With r2SCAN, we obtain for FeRh4In5 (P4/mmm) (on the lattice of FeCo4In5) (remark: doubtful) a magnetic moment of 0.2 μB per atom.
Calculations on Pb2Te3 (P1) with PBEsol yield a theoretical bandgap of 0.3 eV.
Calculations on La5As4Bi (I4/mmm, tetragonal) with PBEsol yield an electronic DOS in a window of about ±0.2 eV centered on the Fermi energy of 0.105 states/eV per atom, a shear modulus (VRH average) of 38.47 GPa, a Young's modulus (Voigt–Reuss–Hill average) of 96.73 GPa, an elastic stiffness constant C11 of 114.5 GPa, an elastic stiffness constant C12 of 64.29 GPa and an elastic stiffness constant C13 of 19.52 GPa.
With r2SCAN, we obtain for ScH3 (R-3c) (at 10 GPa) a mean atomic volume of 9 Å^3/atom.
With HSE06, we obtain for CdTiO3 (Pnma) (+0.8% uniaxial strain along [001]) an onset of the high-absorption region (α ≥ 10/μm) of 4.031 eV, a R(589 nm) of 17.56 %, an index of refraction at 589 nm of 2.443, a k (589 nm) of 0.000, an index of refraction at 193 nm of 1.810 and a k (193 nm) of 1.109.
With PBEsol, we obtain for Ba2WTiO6 (Fm-3m) a K0 of 186 GPa.
With PET-OMat-S (machine-learned potential), we obtain for VCoGe (P4/nmm, tetragonal) a shear modulus (VRH average) of 53.59 GPa, a Young's modulus (Voigt–Reuss–Hill average) of 142.0 GPa, an elastic stiffness constant C11 of 206.3 GPa, an elastic stiffness constant C12 of 109.9 GPa, an elastic stiffness constant C13 of 88.67 GPa and an elastic stiffness constant C33 of 230.8 GPa.
With r2SCAN, we obtain for Bi3SbS2Te4 (R3m, rhombohedral) a theoretical bandgap of 0.8 eV.
With vdW-DF3-opt2, we obtain for Ta2B (I4/mcm, tetragonal) a theoretical bandgap of 0.0 eV. Experimentally, it has a band gap of 0 eV (C16 (Al2Cu type), a metal, no gap).
Calculations on Hf3VO8 (P-4m2, tetragonal) with optB88-vdW (remark: doubtful: it includes the strain energy of another functional's geometry) yield a ΔHf of -3.5 eV atom⁻¹.
With LDA, we obtain for NTe (Cmcm, orthorhombic) an electronic DOS in a window of about ±0.4 eV centered on the Fermi energy of 0.240 states/eV per atom.
With PBEsol, we obtain for ordered In0.6Al0.2Ga0.2P0.4As0.6 (Pm, monoclinic) (uniaxial strain ε = -2.4% along [001]) a reciprocal of the direction-averaged inverse hole effective mass of 0.111 mₑ, an energy difference ΔE with respect to the unstrained lattice of 4.869 meV/atom and a σ_uniaxial (tensile > 0) of -2.484 GPa.
Calculations on Ta3O8 (Pmma, orthorhombic) (uniaxial strain ε = -1.5% along [010]) with PBEsol yield an electronic DOS in a window of about ±0.4 eV centered on the Fermi energy of 0.420 states/eV per atom, an energy difference ΔE with respect to the unstrained lattice of 5.103 meV/atom and a σ_uniaxial (tensile > 0) of -7.915 GPa.
With PBEsol, we obtain for Cu2InBi3 (Amm2, orthorhombic) a ΔHf of 0.2 eV atom⁻¹.
Calculations on Pt7Ge2Si2 (P3m1, trigonal) with vdW-DF-cx (remark: doubtful: it includes the strain energy of another functional's geometry) yield a ΔHf of -0.3 eV atom⁻¹.
With LDA, we obtain for ordered Cd2Ge0.5Si0.5O4 (P2/m, monoclinic) (+2.4% biaxial strain parallel to (010)) a theoretical minimum direct band gap of 0.497 eV.